{"formula": "CuInTe2", "sg": "I-42d", "case": "Zr substituting for In, 1 in 10", "xc": "DD-PBE0", "net spin moment of the cell [μB]": 1, "largest spin moment on one atom [μB]": 0.030}